{"compound": "RhPS", "space_group": "P213", "method": "r2SCAN+rVV10", "bulk modulus [GPa]": 179}
{"compound": "Hf3B2", "space_group": "P4/mbm", "method": "r2SCAN", "bulk modulus [GPa]": 166}